DFT results

[derived from r²SCAN and from the RPA on formation and cohesion (on r²SCAN's orbitals)] MgGeN2 (space group I-42d, #122): ΔEf(RPA) − ΔEf(DFT) = 0.018 eV atom⁻¹
[derived from r²SCAN and from the RPA on formation and cohesion (on r²SCAN's orbitals)] Co3Ga2 (space group P4/mmm, #123): ΔEf(RPA) − ΔEf(DFT) = -0.038 eV atom⁻¹